- PrAlSi2 (#164): DFT (r2SCAN) cell volume per atom 21.2 Å³/atom
- Mg2RhIn3 (#194): DFT (r2SCAN) cell volume per atom 21.0 Å³/atom